Simulation summary

SiS2-type beryllium diiodide
functional: r2SCAN+rVV10
root-mean-square displacement of Be along one axis at 298 K: 0.166 Å
root-mean-square displacement of I along one axis at 298 K: 0.172 Å